DFT results

H interstitial defect near the Al2O3–GaN(0001) interface, 1.3 Å into the GaN from interface 1, the Ga face, (0001), of GaN against Al2O3, bonded to 1 N at charge +1, bonded to 1 Ga at charge -1, Fermi level at the VBM of GaN, against H2 molecules / HISS (remark: one site in one model; the H stays a proton, with its electrons on the stack's own atoms; not checked against measurements) / formation energy (q = 0): 2.23 eV
Ru (space group P63/mmc), neutral Ru vacancy / PBEsol on r²SCAN geometries (remark: not checked against measurements) / E_form: 3.04 eV